Simulation summary

According to r2SCAN+rVV10, the reaction Mo(CO)6 → Mo(CO)5* + CO* at a full inhibitor layer of HCOOH (bound by HCOOH → CHO2* + ½ H2; 7.2 per nm²) on clean Mo(110) (supercell area of 1.54 nm²) (remark: the inhibitors move aside, over an unknown barrier) has a shorter of the two reacting Mo-C distances at the TS of 2.34 Å and a larger reactive Mo-C separation at the transition state of 2.94 Å.